Calculated properties

Q: What does RPBE//rev-vdW-DF2 give for CH₃CH(CH₃)OH(ad) → CH₃CH(CH₃)O(ad) + H(ad) on EtCp/Rh(111) (EtCp precoverage 1.9 × 10¹⁴ cm⁻²) (lateral cell area: 1.57 nm²) (remark: it binds differently on the clean surface; the clean surface's cell may differ in width)?
A: The transition-state energy relative to that on the clean surface, both referenced to the gas phase is -0.14 eV.

Q: What does DFT (r2SCAN) give for a Zn atom (bonded to 4 O at 1.92 to 2.04 Å) in In-Zn-O in the amorphous phase (In:Zn at. ratio 2:1) (quenched sample no. 7, free of defects) (remark: such values missed their lab check; a learned potential made the glass)?
A: The QCC C_Q for Zn-67 is 18.1 MHz and the EFG asymmetry parameter η is 0.51.

Q: What does B3LYP-D4/C-PCM give for the H₃PO₄-mediated splitting of the Hf–O bond in the Hf(OSiH₃)₂(OH)-OSiH₃ cluster model of hafnium silicate in aqueous media (3 additional explicit water molecules, 1 M etchant, pathway in which the metal first binds the incoming group) (remark: this method missed its lab check; the metal has fewer neighbors than in many solids, so may react far more easily than its film; the metal may hold too few waters; ωB97M-V's barriers on metals are below measured ones; forms with a further bridge, which can be much lower, were left out)?
A: The Gibbs free energy increase at 25 °C between the two points that define the ωB97M-V barrier is 62.4 kJ/mol.

Q: What does r2SCAN molecular dynamics give for the recoil ejection of SiH from the surface of H-Si(100)(2×1) with one Si-H bond on each dimer atom (kick 50° from the outward normal at a random open azimuth to the group SiH as a whole, which has 3 Si-Si bonds to the surface and whose Si lies 1.39 Å below the highest atom, 1.18 nm² cell at 0 K, one trajectory after a recoil of 10.14 eV, the departing fragment being the kicked atoms with any ligands that hung on them, less any that have broken away)?
A: The peak binding force on the escaping fragment is 2.76 eV/Å and the Δz of the departing fragment at the maximum restoring force is 0.95 Å.

Task: estimate the r2SCAN+rVV10 result for a gallium dangling bond back-bonded to three nitrogen atoms near the interface of HfO₂ with the (0001) surface of GaN (0.7 Å into the GaN from interface 1, the Ga face, (0001), of GaN against HfO2, total charge 0, reaction: Ga• + NH3 → Ga-NH2 + H) (remark: one path at one site in one model; the released atom ends up bonded, not free; the products have a lower arrangement; the end differs between HSE06 and r2SCAN; not checked against measurements).
Answer: final-state energy relative to the isolated neutral dangling bond and gas-phase NH₃ 0.42 eV

Q: What does one-shot HSE06 on r2SCAN+rVV10 orbitals and geometries give for a substrate-free ZrO₂ film 6 cation layers thick, cut parallel to the (001) plane of the antipolar Pbca crystal (indexed with a = 10.1 Å, b = 5.3 Å, c = 5.1 Å, clean slab, 2 Zr replaced by Gd in the middle layers, with 1 O vacancy, per 53 Å² cell) (remark: not checked against measurements; the doped film is only metastable; the k-mesh can miss a band edge; 4f levels left out)?
A: The ionisation potential referenced to the higher of the two faces' vacuum levels is 7.72 eV, the ionisation energy I measured to the lower of the slab's two vacuum levels is 7.29 eV, the higher-vacuum-level-side electron affinity is 2.65 eV, the electron affinity of the surface with the lower vacuum level is 2.23 eV and the theoretical bandgap energy (counting any surface states) is 5.06 eV.

Q: What does LAK ΔSCF on r2SCAN geometries give for a Mo atom (bonded to 1 O at 2.21 Å, 9 Mo at 2.59 to 3.25 Å and 1 Al at 2.75 Å; bonded to the added Al; in the electrode's outer plane) at Al on Mo's site (1.0 Å outside the electrode's outer plane) in a stack of amorphous Al₂O₃ film with Mo(110) top and bottom electrodes and 6.2 × 10¹⁴ cm⁻² of extra oxygen (remark: atoms' shifts narrowly missed their lab check; one small model of the interface; the stack has a lower, rebuilt form)?
A: The Mo 3d5/2 BE (vs. E_F, calibrated to one measured line) is 227.84 eV and the Mo 3d XPS chemical shift from the mean line of the electrode interior in the defect-free stack is -0.28 eV.

Task: estimate the HSE06 (partly with r2SCAN force constants) + T-matrix and Boltzmann transport result for Ce_Ga in β-Ga₂O₃ (octahedral Ga site, +1 charge state, free-carrier scattering neglected, defect concentration 1×10²⁰ cm⁻³) (remark: the same calculation in r2SCAN missed its lab check on dopants that give free carriers; the defect's scattering is probably a little low).
Answer: mean defect-induced phonon scattering rate at 1.5 THz 17 ns⁻¹, mean defect-induced phonon scattering rate at 2 THz 100 ns⁻¹, mean defect-induced phonon scattering rate at 3 THz 110 ns⁻¹, mean defect-induced phonon scattering rate at 4 THz 90 ns⁻¹ and mean defect-induced phonon scattering rate at 6 THz 86 ns⁻¹

Q: What does transition-state theory on r2SCAN+rVV10 with PBEsol's prefactor give for a single Cu adatom on one layer of pseudomorphic Co on Ru(0001) (remark: not checked against measurements; a lower site may have been missed; the program warned about an electronic state; the added element's arrangement is assumed)?
A: The hopping rate per path in the easiest direction at 25 °C is 4.6e+10 s⁻¹ and the hopping rate per path in the easiest direction at 100 °C is 1e+11 s⁻¹.

Task: estimate the r2SCAN+rVV10//rev-vdW-DF2 result for the reaction Al(Me-amd)Cl2* → AlCl2* + Me-amd* on Al/Cu-terminated θ-CuAl2(101) (Me-amd: N,N'-dimethylacetamidinate) (remark: the same calculation in rev-vdW-DF2 missed its lab check; the top lies below the separated reactants or products).
Answer: forward barrier E_a,fwd, referenced to the adsorbed reactant 0.31 eV and E_TS relative to the gas-phase reactant -1.49 eV

Q: What does B2GP-PLYP-D3(BJ)//ωB97X-D3(BJ) give for gaseous MnCp(C2H4)(CO)2⁺ (doublet, cation of: dicarbonyl(cyclopentadienyl)(ethylene)manganese)?
A: The electronic energy of the sextet relative to the doublet is 1.10 eV.

Task: estimate the PW6B95-D3(BJ)//ωB97X-D3(BJ) result for the gas-phase formation of Sn(OOH)Cl₃ and HCl from SnCl₄ and H₂O₂ by protonolysis.
Answer: enthalpy change of the reaction at 298 K 59.6 kJ/mol

Q: What does r2SCAN+rVV10 give for the band of the skeletal bend at N bonded to two C and Hf (mixed with the skeletal bend at Hf bonded to two N and two O; one mode per cell) at the reacting site before the step (O)2Hf(NEtMe)2* + H2O → (O)2Hf(NEtMe)(OH)* + HNEtMe (earlier: Hf(NEtMe)4 binds at O-H and loses NEtMe as HNEtMe, then the grafted group loses NEtMe as HNEtMe to another O-H) on amorphous SiO₂ surface model (OH coverage = 4.1 nm⁻²) (A_cell = 1.5 nm²) (remark: such values missed their lab check in r2SCAN+rVV10; one small patch, and a learned potential made the glass)?
A: The vibrational frequency in the harmonic approximation is 427 1/cm and the harmonic wavenumber after deuteration (H → D) is 382 1/cm.

Q: What does DFT (r2SCAN) give for vacancy-mediated iron diffusion in C1 Ta1 [No. 225] (substituting for C, as a complex with a vacant C site) (remark: this method missed its lab check)?
A: The activation energy for diffusion with a frozen-in vacancy concentration is 2.29 eV.

Task: estimate the ωB97X-D3(BJ) result for the reactant complex of the gas-phase protolysis Ti(OH)3Br + H2O → Ti(OH)4 + HBr (singlet).
Answer: S − ΣS(free reactants) at 298 K, 1 bar -142.5 J/(mol K) and net Hirshfeld charge on the first reactant moiety -0.15 e

Q: What does hybrid DFT (HSE06) give for Mn_Ga in Ga1 In1 O4 Zn1 [No. 10] (Ga and Zn ordered in rows, charge -1, spin 5/2, about Cs symmetry, nucleus: Ga with 5 O at 1.84 to 2.22 Å, 3.33 Å from the atom with the most spin, mean of 2 alike) (remark: the sign means little, as η is near 1)?
A: The nuclear quadrupole coupling constant (NQCC) of gallium-69 is 17.5 MHz and the EFG asymmetry parameter η is 0.96.